First-principles data

crystal  case  method  remark  result
bare copper(111)  reaction CoCp(CO)2 → Co(C5H5)(CO)* + CO* (CoCp(CO)2 = dicarbonyl(cyclopentadienyl)cobalt) at a full inhibitor layer of acetylacetone (enol) (bound by Hacac → C5H7O2* + ½ H2; 2.7 per nm²), less one molecule per cell,, 1.48 nm² periodic slab model  r²SCAN+rVV10  not checked against measurements; the inhibitors move aside, over an unknown barrier  ΔE, separated reactants → adsorbed products -1.45 eV
amorphous HfO2 surface bearing 6.7 OH groups per nm²  reaction [CHO2]* + HfCl4 → Cl* + [CHO2]HfCl3* at a full inhibitor layer of HCOOH (bound by HCOOH + OH* → CHO2* + H2O; 6.7 per nm²), 1.19 nm² supercell, gas pressure 10 Pa  transition-state theory on optB88-vdW//r²SCAN+rVV10  not checked against measurements; from a constrained structure, not a true saddle; in the adsorbed product the ligand only bridges to the surface; no saddle was found; one patch of a glass that a learned potential made; the product can fall back, so it assumes a further step that takes 1 s; with estimated vibrations  log10 of the site-normalised net rate (s⁻¹) at 150 °C, parallel reactions not considered -1.3; log10 of the site-normalised net rate (s⁻¹) at 250 °C, parallel reactions not considered -3.6; log10 of the site-normalised net rate (s⁻¹) at 350 °C, parallel reactions not considered -5.2
bare W(110)  reaction SiMe2(tBu)(NMe2) → C8H20NSi* + H* (by C-H scission; SiMe2(tBu)(NMe2) = (tert-butyl)(dimethylamino)dimethylsilane), 1.13 nm² cell, gas at 10 Pa  transition-state theory on r²SCAN+rVV10  this method missed its lab check on sticking probabilities  Arrhenius activation energy of the surface reaction starting from the adsorbed state at 250 °C 0.25 eV; log10 of the attempt frequency for reaction from the adsorbed state in s⁻¹ at 250 °C 12.5; decadic logarithm of the rate coefficient in s⁻¹ for reaction out of the adsorbed state at 250 °C 10.1; log10 k_r (reverse reaction, k_r in s⁻¹) at 250 °C -1.2; log10 of the reaction probability at 250 °C 0.0
bare TiN(100) slab  reaction Ru(EtCp)2 → C14H17Ru* + H* (by C-H scission, on the surface's metal atoms; Ru(EtCp)2 = bis(ethylcyclopentadienyl)ruthenium) at a full inhibitor layer of benzaldehyde (bound by benzaldehyde → benzaldehyde*; 2.2 per nm²), 1.78 nm² periodic slab model  r²SCAN+rVV10  not checked against measurements; from a constrained structure, not a true saddle  transition-state energy relative to the separated reactants 1.07 eV; energy barrier with respect to the adsorbed state 1.95 eV; ΔE_TS, inhibited minus uninhibited surface, each at its best site 0.74 eV
methylated amorphous SiO2 with 2.8 Si-CH3/nm² and 1.4 OH/nm² (model of SiOCH)  bis(cyclopentadienyl)nickel adsorbed, 1.45 nm² supercell, gas pressure 10 Pa  transition-state theory on r²SCAN+rVV10  not checked against measurements; one patch of a glass that a learned potential made; the slab may have a lower form  log10(equilibrium coverage) of the molecularly adsorbed species at 250 °C, as a fraction of sites and with reactions neglected -7.2
bare ruthenium(0001)  reaction Ru(tmm)(CO)3 → Ru(tmm)(CO)2* + CO* (Ru(tmm)(CO)3 = tricarbonyl(trimethylenemethane)ruthenium) at a full inhibitor layer of (3-aminopropyl)triethoxysilane (bound by APTES → SiC9H22NO3* + ½ H2; 1.3 per nm²), 1.57 nm² supercell, gas pressure 10 Pa  transition-state theory on rev-vdW-DF2//r²SCAN+rVV10  not checked against measurements; from a constrained structure, not a true saddle; the inhibitors move aside, over an unknown barrier; the rate leaves out the wait in a deeper state, so may be far too fast; the top may be a constrained point on the way into the layer; with estimated vibrations  log10 of the site-normalised net rate (s⁻¹) at 150 °C, parallel reactions not considered -2.9; log10 of the site-normalised net rate (s⁻¹) at 250 °C, parallel reactions not considered -2.6; log10 of the site-normalised net rate (s⁻¹) at 350 °C, parallel reactions not considered -2.4